Computed values

Crystal & Symmetry & Case & Functional & Remark & Energy of formation [eV] \\
\hline
SnGeSe$_2$ & P2$_1$/c & neutral O interstitial defect, 32-atom cell, from the pure elements & HSE06 & doubtful: it includes the strain energy of another functional's geometry & -1.0 \\
Mo$_2$Re$_2$S$_5$Te$_3$ & Pm & neutral Te monovacancy (site 1 of 3), 48-atom cell, from the pure elements & MS-B86bl & doubtful: it includes the strain energy of another functional's geometry & 0.8 \\
Au$_7$Ag$_3$ & P-1 & neutral Ag on the Au site (site 1 of 4), 30-atom cell, Ag-rich & HSE06 & doubtful: it includes the strain energy of another functional's geometry & -0.1 \\
Nb$_3$WMn$_8$ & P3m1 & neutral Mn monovacancy (site 3 of 4), 36-atom cell, from the pure elements & r2SCAN & - & 1.9 \\
MgB2S4 & I4/m & neutral Mg vacancy, 56-atom cell, from the pure elements & LDA & doubtful: it includes the strain energy of another functional's geometry & 4.5 \\
V$_4$W$_5$ & I4/mmm & neutral vanadium on the W site (14-fold site), 27-atom cell, W-rich & r²SCAN+SOC & - & 0.3 \\
In$_3$AlO$_6$ & P-6m2 & neutral O monovacancy (next to 4 In), 30-atom cell, from the pure elements & BEEF-vdW & doubtful: it includes the strain energy of another functional's geometry & 3.3 \\
Li$_2$MnZrSe$_4$ & P2/m & neutral Mn on the Li site (site 1 of 2), 32-atom cell, from the pure elements & r2SCAN & not the ground state & 1.4 \\
AgCu2 & Cm & neutral Ag vacancy (site 1 of 3), 36-atom cell, Cu-rich & MACE-MPA-0 (machine-learned potential) & - & 1.0 \\
Mg$_3$Pd$_2$Ag$_3$ & P-62m & neutral Mg monovacancy, 24-atom cell, from the pure elements & r2SCAN & - & 1.9 \\
MgWRh6 & P4/mmm & neutral Rh vacancy (site 1 of 2), 32-atom cell, from the pure elements & HSE06 & doubtful: it includes the strain energy of another functional's geometry & 2.9 \\
ScInN$_2$ & Pmc2$_1$ & neutral Sc self-interstitial, 32-atom cell, from the pure elements & PBEsol & - & 1.4 \\
MgScPd$_4$Sn$_2$ & R-3m & neutral Sn monovacancy, 32-atom cell, from the pure elements & rev-vdW-DF2 & doubtful: it includes the strain energy of another functional's geometry & 2.0 \\
Y$_2$Pd$_3$CuGa$_4$ & P-4m2 & neutral Ga monovacancy (site 1 of 3), 30-atom cell, from the pure elements & HSE06 & doubtful: it includes the strain energy of another functional's geometry & 1.4 \\
B2C2HfSr & #164 & Va_C[0] center, 24-atom supercell, referenced to the pure elements & r2SCAN & - & 3.2 \\
Ir$_2$CoAl$_3$ & P4/mmm & neutral Ir monovacancy, 24-atom cell, from the pure elements & PET-OMat-S (machine-learned potential) & - & 2.0 \\